| Compound | Symmetry | Case | Theory | Result |
|---|---|---|---|---|
| C14 ZrAl2 | - | (10-10) slab, 4.6 Å slab | MS2 | DOS near E_F (about ±0.2 eV) 0.820 states/eV per atom |
| Al-Cu compound AlCu | R-3m, No. 166 | Ga_Al, 1 out of 16 | DFT-PBEsol | DOS near E_F (about ±0.4 eV) 0.316 states/eV per atom |